At the r²SCAN with spin-orbit coupling level, KNa2Sb (space group Fm-3m) shows a split-off energy of the valence edge in r2SCAN of 0.537 eV, a spin splitting at the valence edge in r2SCAN of 0.000 meV, a Rashba coefficient of the valence edge in r2SCAN of 0.00 eV Å, a spin splitting at the conduction edge in r2SCAN of 0.000 meV and a Rashba coefficient of the conduction edge in r2SCAN of 0.00 eV Å.
According to r²SCAN with spin-orbit coupling, CuAuIn2Te4 (space group P-42m) has a split-off energy of the valence edge in r2SCAN of 0.369 eV, a spin splitting at the valence edge in r2SCAN of 1 meV, a Rashba coefficient of the valence edge in r2SCAN of 0.10 eV Å, a spin splitting at the conduction edge in r2SCAN of 4 meV and a Rashba coefficient of the conduction edge in r2SCAN of 0.34 eV Å.